| crystal | symmetry | functional | hole effective mass (harmonic mean over directions) [m0] |
|---|---|---|---|
| CaBe2P2 (calcium beryllium phosphide) | P-3m1, no. 164 | WC | 0.264 |